DFT (r2SCAN) gives a C–H defect pair (C_As–H_i) in zinc-blende AlAs (charge -2, C2v symmetry, local vibrational mode: the 4th highest of 14) a ¹²C→¹³C isotope shift of the harmonic frequency for the defect's C atom of -21.9 cm^-1.
DFT (r2SCAN) gives N on O's site next to Zr on Hf's site in HfO2 [Pca21] (charge +3, at a 3-fold site of O, C1 symmetry, local vibrational mode: the 2nd highest of 2, mainly a stretch of O-N) (remark: its lab check passed, but had no case like this; may lie within the host's longitudinal optical band) a Δω_harm (¹⁴N → ¹⁵N at the defect N) of -16.2 cm^-1 and a Δω_harm (¹⁶O → ¹⁸O at an O site 1.46 Å from the defect N) of -11.9 cm^-1.
DFT (r2SCAN) gives a N–N defect pair (N_i–N_i) in α-GaN (charge 0, C1 symmetry, local vibrational mode: the 4th highest of 7 found about its light atoms, in a phonon gap) (remark: its lab check passed, but had no case like this) a change in harmonic vibrational wavenumber upon ¹⁵N labeling of both ¹⁴N atoms in the defect of -3.9 cm^-1 and a harmonic wavenumber shift on replacing a nearby ¹⁴N with ¹⁵N of -6.5 cm^-1.
DFT (r2SCAN) gives a vacancy of Ge next to interstitial O in zinc-blende SiGe [F-43m] (an ordered alloy, charge 0, C2v symmetry, local vibrational mode: the 3rd highest of 5, mostly of atoms other than the defect's O) an isotopic shift in harmonic frequency when the defect's ¹⁶O is replaced by ¹⁸O of -0.8 cm^-1.
DFT (r2SCAN) predicts that a Si–O defect pair (Si_Zr–O_i) in monoclinic ZrO2 (charge -2, at a 3-fold site of O, C1 symmetry, local vibrational mode: the highest of 3, mainly a stretch of O-Si) (remark: its lab check passed, but had no case like this) has an isotopic shift Δν in the harmonic approximation (³⁰Si relative to ²⁸Si at the Si atom of the defect) of -5.7 cm^-1 and a Δω_harm (¹⁶O → ¹⁸O at an O site 1.63 Å from the defect Si) of -32.7 cm^-1.
DFT (r2SCAN) gives a N–vacancy defect pair (N_Se–v_Se) in 2H-WSe2 [P63/mmc, hexagonal] (2H polytype, at the measured lattice, charge 0, C1 but nearly C3v symmetry, local vibrational mode: the 2nd highest of 3) a Δω_harm (¹⁴N → ¹⁵N at the defect N) of -22.7 cm^-1.
DFT (r2SCAN) gives an Al–O defect pair (Al_Y–O_i) in cubic Y2O3 [Ia-3, cubic] (charge 0, C1 symmetry, local vibrational mode: the highest of 2, mainly a stretch of O-O) (remark: its lab check passed, but had no case like this) an isotopic shift in harmonic frequency when the defect's ¹⁶O is replaced by ¹⁸O of -21.7 cm^-1 and a ν_harm(¹⁸O) − ν_harm(¹⁶O) for substitution of one oxygen atom 1.49 Å from the O of the defect of -26.4 cm^-1.
DFT (r2SCAN) gives a N–Y defect pair (N_O–Y_Zr) in ordered Hf0.5Zr0.5O2 [Pc, monoclinic] (polar orthorhombic phase, Hf and Zr in alternate (001) planes, charge +3, at a 3-fold site of O, C1 symmetry, local vibrational mode: the highest of 2, mainly a stretch of O-N) (remark: its lab check passed, but had no case like this) a Δω_harm (¹⁴N → ¹⁵N at the defect N) of -21.5 cm^-1 and a Δω_harm (¹⁶O → ¹⁸O at an O site 1.34 Å from the defect N) of -21.4 cm^-1.
DFT (r2SCAN) gives a B–O defect pair (B_Ga–O_As) in ZB GaAs (charge -1, Cs symmetry, local vibrational mode: the 3rd highest of 4) a change in harmonic wavenumber when the defect's boron-11 atom is replaced by boron-10 of 10.9 cm^-1 and an isotopic shift in harmonic frequency when the defect's ¹⁶O is replaced by ¹⁸O of -11.3 cm^-1.
DFT (r2SCAN) predicts that B on Mg's site next to Sc on Mg's site in MgO [Fm-3m] (charge +2, Cs symmetry, local vibrational mode: the highest of 4) (remark: its lab check passed, but had no case like this) has a change in harmonic wavenumber when the defect's boron-11 atom is replaced by boron-10 of 41.9 cm^-1.
DFT (r2SCAN) gives a N–N defect pair (N_O–N_O) in hexagonal GeO2 (charge +1, C1 symmetry, local vibrational mode: the 4th highest of 5, in a phonon gap) (remark: its lab check passed, but had no case like this) a change in harmonic vibrational wavenumber upon ¹⁵N labeling of both ¹⁴N atoms in the defect of -9.0 cm^-1 and a Δω_harm (¹⁶O → ¹⁸O at a nearby O site) of -3.9 cm^-1.
DFT (r2SCAN) gives C on B's site next to Mg on B's site in h-BN [P63/mmc] (at the measured lattice, charge +1, C1 symmetry, local vibrational mode: the only one, mainly a stretch of N-C) (remark: may lie within the host's longitudinal optical band) a Δω_harm (¹⁴N → ¹⁵N at an N site 1.31 Å from the defect C) of -12.4 cm^-1.
DFT (r2SCAN) gives a Si–O defect pair (Si_In–O_i) in c-In2O3 (charge +2, C1 symmetry, local vibrational mode: the 3rd highest of 5) (remark: its lab check passed, but had no case like this) an isotopic shift in harmonic frequency when the defect's ¹⁶O is replaced by ¹⁸O of -1.8 cm^-1 and an isotopic shift Δν in the harmonic approximation (³⁰Si relative to ²⁸Si at the Si atom of the defect) of -4.3 cm^-1.
DFT (r2SCAN) gives a Si–H defect pair (Si_Sb–H_i) in zinc-blende GaSb [F-43m, cubic] (charge 0, C3v symmetry, local vibrational mode: the highest of 4, mainly a stretch of Si-H) (remark: rough, as the stretch pulls hard on its neighbours) a change in harmonic wavenumber upon deuteration at the defect's H site of -542.7 cm^-1 and a ratio of harmonic wavenumbers before and after replacing the H atom in the defect with deuterium of 1.402.
DFT (r2SCAN) gives a Li–Si defect pair (Li_Ga–Si_Ga) in beta-Ga2O3 (charge 0, at a 4-fold site of Ga, C1 symmetry, local vibrational mode: the 2nd highest of 3, mainly a stretch of O-Si) (remark: its lab check passed, but had no case like this) an isotopic shift Δν in the harmonic approximation (³⁰Si relative to ²⁸Si at the Si atom of the defect) of -8.8 cm^-1 and a Δω_harm (¹⁶O → ¹⁸O at an O site 1.66 Å from the defect Si) of -15.0 cm^-1.
DFT (r2SCAN) gives a N–Si defect pair (N_O–Si_Al) in rhombohedral LaAlO3 [R-3c, rhombohedral] (charge +4, C1 symmetry, local vibrational mode: the 2nd highest of 5 found about its light atoms) (remark: its lab check passed, but had no case like this) an isotopic shift Δν in the harmonic approximation (³⁰Si relative to ²⁸Si at the Si atom of the defect) of -12.4 cm^-1.